KBiO2 (R-3m, no. 166)
functional: GGA-PBEsol
remark: doubtful: it includes the strain energy of another functional's geometry
enthalpy of formation: -1.3 eV atom⁻¹

Ta2NbMoCo8 (P3m1, no. 156)
functional: PET-OMat-S (machine-learned potential)
enthalpy of formation: -0.1 eV atom⁻¹